r2SCAN gives CsCaClBr2 in Cmcm a transverse speed of sound in a polycrystal of 1.716 km/s and an elastic Debye temperature of 174.6 K.